First-principles data

a-In–Ga–Zn–O with cation ratio In:Ga:Zn = 2:1:3, O atom (neighbours Zn at 1.91 Å (which has 4 O), Zn at 1.93 Å (4 O), Zn at 1.96 Å (4 O); 3.11 Å from the defect) at an O vacancy (charge +2; the missing O was bonded to 2 In and 2 Zn; nearest metals Zn at 1.8 Å, In at 2.6 Å, Zn at 2.6 Å, In at 2.7 Å and In at 3.4 Å)
functional: HSE06 ΔSCF on r2SCAN geometries
remark: not checked against measurements; a learned potential made the glass; includes a lasting rearrangement of the glass; without the cell's charged background, about 0.2 eV higher per unit of positive charge
O 1s binding energy relative to the average for oxygen in the defect-free film: -0.62 eV

hydroxylated monoclinic HfO2(-111) surface with terminal and bridging OH densities of 2.3 and 2.3 nm⁻², respectively, reaction O-Si(OEt)3* + H2O → O-Si(OH)(OEt)2* + EtOH (co-reactant's ligand exchange; following O-H* + Si(OEt)4 → O-Si(OEt)3* + EtOH; the grafted Si is bonded to two O of the surface), surface cell area 1.31 nm²
functional: transition-state theory on ωB97M-V//r2SCAN+rVV10
remark: r2SCAN+rVV10 missed its lab check on barriers; a higher saddle may lie on the way; the barrier may be largely the molecule's release from another site
base-10 logarithm of the per-site rate (s⁻¹, per free site) of barrier crossing from the gas at 1 Torr and 400 °C: -2.7
lg(k/s⁻¹), adsorbed state → TS, at 100 °C: -12.6
lg(k/s⁻¹), adsorbed state → TS, at 200 °C: -7.2
lg(k/s⁻¹), adsorbed state → TS, at 300 °C: -3.7
lg(k/s⁻¹), adsorbed state → TS, at 400 °C: -1.2